DFT results

tetragonal Al2O6SrTh (No. 139) by DFT-r2SCAN → mass per unit volume 7.23 g cm⁻³, cohesive energy per atom 6.75 eV/atom
cubic AlGeLi2 (No. 216) by DFT-r2SCAN → mass per unit volume 2.94 g cm⁻³, cohesive energy per atom 2.78 eV/atom, density of states at the Fermi level 0.58 per eV per atom
orthorhombic CoNbTa (No. 69) by DFT-r2SCAN → mass per unit volume 12.00 g cm⁻³, formation energy ΔE_cp relative to the most competing phases 0 meV/atom, cohesive energy per atom 6.51 eV/atom, density of states at the Fermi level 0.79 per eV per atom
tetragonal FePt5Si (No. 123) by DFT-r2SCAN → mass per unit volume 16.70 g cm⁻³, cohesive energy per atom 5.90 eV/atom, density of states at the Fermi level 0.376 per eV per atom
NaHF2 (P63/mmc) by rev-vdW-DF2 → mass per unit volume 1.80 g cm⁻³, formation energy ΔE_cp relative to the most competing phases 261 meV/atom; vs experiment: NaHF2 (R-3m): density 2.14 g/cm³
BeCr2S4 (Imma) by DFT-r2SCAN → mass per unit volume 3.50 g cm⁻³, formation energy ΔE_cp relative to the most competing phases 47 meV/atom, cohesive energy per atom 4.28 eV/atom
tetragonal CsF6KNi2 (No. 123) by r2SCAN+U → mass per unit volume 4.85 g cm⁻³, formation energy ΔE_cp relative to the most competing phases 28 meV/atom
TlAl3Te5 (R3m) by DFT-r2SCAN → mass per unit volume 4.99 g cm⁻³, formation energy ΔE_cp relative to the most competing phases 93 meV/atom, cohesive energy per atom 3.16 eV/atom
orthorhombic CsF5MgPd (No. 74) by r2SCAN+rVV10 → mass per unit volume 4.74 g cm⁻³, formation energy ΔE_cp relative to the most competing phases 19 meV/atom, cohesive energy per atom 4.23 eV/atom
orthorhombic H3LiNi2 (No. 71) by DFT-r2SCAN → mass per unit volume 5.50 g cm⁻³, formation energy ΔE_cp relative to the most competing phases 64 meV/atom, cohesive energy per atom 3.16 eV/atom, density of states at the Fermi level 0.20 per eV per atom
tetragonal Cu6S8TaV (No. 115) by DFT-r2SCAN → mass per unit volume 4.50 g cm⁻³, formation energy ΔE_cp relative to the most competing phases 0 meV/atom, cohesive energy per atom 4.45 eV/atom
monoclinic AgMnO2 (No. 12) by DFT-r2SCAN → mass per unit volume 6.48 g cm⁻³, cohesive energy per atom 4.37 eV/atom
orthorhombic BrFeO (No. 29) by r2SCAN+rVV10 → mass per unit volume 3.90 g cm⁻³, formation energy ΔE_cp relative to the most competing phases 63 meV/atom, cohesive energy per atom 4.29 eV/atom
ThCr2Si2-type SrCo2Si2 (I4/mmm) by DFT-PBE → mass per unit volume 5.22 g cm⁻³, formation energy ΔE_cp relative to the most competing phases -1 meV/atom, cohesive energy per atom 4.68 eV/atom, density of states at the Fermi level 0.38 per eV per atom
NaYHf2O6 (Imm2) by DFT-r2SCAN → mass per unit volume 7.35 g cm⁻³, formation energy ΔE_cp relative to the most competing phases 53 meV/atom, cohesive energy per atom 7.00 eV/atom
orthorhombic BeS4Sc2 (No. 62) by DFT-r2SCAN → mass per unit volume 2.76 g cm⁻³, cohesive energy per atom 5.27 eV/atom
rhombohedral GaO4TlZn (No. 160) by DFT-r2SCAN → mass per unit volume 7.81 g cm⁻³, formation energy ΔE_cp relative to the most competing phases 32 meV/atom
PdAu3Bi2 (R-3m) by DFT-r2SCAN → mass per unit volume 14.66 g cm⁻³, formation energy ΔE_cp relative to the most competing phases 89 meV/atom, cohesive energy per atom 3.17 eV/atom, density of states at the Fermi level 0.52 per eV per atom
monoclinic CdHg4O5 (No. 5) by r2SCAN+rVV10 → mass per unit volume 10.71 g cm⁻³, formation energy ΔE_cp relative to the most competing phases 9 meV/atom, cohesive energy per atom 2.47 eV/atom
monoclinic ClMoO4Sm (No. 12) by DFT-r2SCAN → mass per unit volume 4.52 g cm⁻³, formation energy ΔE_cp relative to the most competing phases -24 meV/atom
monoclinic CrLi2MnS4 (No. 7) by DFT-PBE → mass per unit volume 2.53 g cm⁻³, formation energy ΔE_cp relative to the most competing phases 124 meV/atom, cohesive energy per atom 3.77 eV/atom
hexagonal FLi (No. 194) by r2SCAN+rVV10 → mass per unit volume 2.34 g cm⁻³, cohesive energy per atom 4.42 eV/atom; vs experiment: FLi (Fm-3m): cohesive energy 204 kcal/mol (six-coordinate structure); FLi (cubic, Fm-3m): density 2.635 g/cm³ (293 K)
CsPb2ScO6 (C2/m) by r2SCAN+rVV10 → mass per unit volume 5.70 g cm⁻³, cohesive energy per atom 4.64 eV/atom
trigonal LaO6OsTc (No. 149) by DFT-r2SCAN → mass per unit volume 7.05 g cm⁻³, formation energy ΔE_cp relative to the most competing phases 15 meV/atom, cohesive energy per atom 6.01 eV/atom